an O vacancy with 2 La in place of 2 Hf beside it near the interface of amorphous HfO2 on amorphous SiO2, 1.2 Å into the amorphous HfO2 from interface 1 by TASK (remark: one site in one model; a nearby site is lower; a lower state of another sort isn't counted; the same calculation in HSE06 missed its lab check) -> ε(0/-1) − E_VBM, a-HfO2 3.39 eV